| Crystal | System | Theory | Remark | Initial-state Ga 1s binding-energy shift (relative to its element's mean in the defect-free film) [eV] | Initial-state Ga 1s binding-energy shift (relative to the same atom without the defect) [eV] |
|---|---|---|---|---|---|
| gallium zinc oxide (amorphous, 5 Ga per 1 Zn) | Ga atom (bonded to 4 O; 3.89 Å from the defect) at an O vacancy (charge +2; the missing O was bonded to 2 Ga and 2 Zn; nearest metals Ga at 2.2 Å, Ga at 2.4 Å, Zn at 2.5 Å, Zn at 2.8 Å and Ga at 3.4 Å) | DFT (r2SCAN) | not checked against measurements; a learned potential made the glass; without the cell's charged background, about 0.2 eV higher per unit of positive charge; with the core hole its sign may differ | 0.36 | -0.04 |